DFT results

When the etch step (*Ge)2SiCl2 + H(g) → (*Ge)SiHCl2 + *Ge• (H• breaking the Si-Ge back bond, from the Si side; once the site has reacted with 1 Cl2) on Si<sub>0.5</sub>Ge<sub>0.5</sub>(100)(2×1) with two Cl per dimer (one on each atom) (cleaving the 2.43 Å bond of one Si at the site, initially bound to Cl (2.03, 2.09 Å) and Ge (2.37, 2.43 Å), 1.22 nm² slab cell) is calculated with r2SCAN+rVV10 (remark: includes the strain of a crowded layer; its k-points omit Γ, so the gap may be too wide; one random arrangement of the alloy; the saddle may be that of another motion), the calculated transition-state bandgap of the thin slab with surface states is 1.47 eV.

We ran HSE06-D3(BJ)//r2SCAN+rVV10 on the reaction O-AlMe2* + tBuOH → O-AlMe(OtBu)* + CH4 (co-reactant's ligand exchange; following O-H* + AlMe3 → O-AlMe2* + CH4; the grafted Al is bonded to one O and one OH of the surface) on SiO<sub>2</sub>(101) (α-cristobalite, 4.9 single silanols/nm²) (simulation cell of area 1.63 nm²) and found that its calculated pre-reaction bandgap of the thin slab with surface states included is 5.93 eV, its pre-reaction HOMO level of the slab relative to E<sub>vac</sub> is -7.30 eV, its vacuum-referenced LUMO level of the slab prior to the reaction is -1.37 eV, its calculated transition-state bandgap of the thin slab with surface states included is 6.62 eV, its calculated final-state band gap E<sub>g</sub> of the thin slab (with surface states, without any gas-phase product) is 7.08 eV and its position of the slab's highest filled level on the vacuum scale following the reaction and release of any volatile product is -8.05 eV.

When the etch step *ZrF4 + *O + HF(g) + HF(g) → *ZrF4-F + *O-H + HF(g) (HF splitting its H-F bond over ZrF4 and O, with a second HF as the proton's relay) on ZrO<sub>2</sub>(-111) (monoclinic), fluorinated, 18.0 F per nm² (before the step the site Zr has bonds of 1.97, 1.99 and 2.24 (to O) and 2.02, 2.07, 2.16 and 2.36 Å (to F), 1.33 nm² slab cell) is calculated with r2SCAN+rVV10 (remark: the surface is metastable, as it has a lower form), the calculated electronic gap of the thin product slab (surface states included, no gas-phase products present) is 4.61 eV.

When the reaction N-H* + Sn(iPr)(NMe2)3 → N-Sn(iPr)(NMe2)2* + HNMe2 (first ligand exchange) on (0001) face of β-Si<sub>3</sub>N<sub>4</sub> bearing 6.0 NH<sub>2</sub> and 6.0 NH per 100 Å² (simulation cell of area 1.50 nm²) is calculated with r2SCAN+rVV10, the calculated final-state band gap E<sub>g</sub> of the thin slab (with surface states, without any gas-phase product) is 3.63 eV.